Calculated properties

PET-OMat-S (machine-learned potential) gives orthorhombic Mg2ZnAl (Amm2) a volume of 19 Å³/atom. PBEsol gives trigonal CoAg2Cu3Sn6 (P3m1) a volume of 19 Å³/atom.